Compound & Symmetry & System & Functional & Volume [Å³ per atom] \\
\hline
Sn2GeSi7 & Cm & -1% biaxial strain in the (010) plane & DFT (PBE) & 23 \\
CoNiSi$_{4}$ & I4$_{1}$/amd & +1.6% uniaxial strain along [110] & MACE-MPA-0 (machine-learned potential) & 13 \\
FeCoNiAl & P4mm & - & MACE-MPA-0 (machine-learned potential) & 12 \\
LaLuY$_{2}$O$_{6}$ & Pm & - & r2SCAN meta-GGA & 14 \\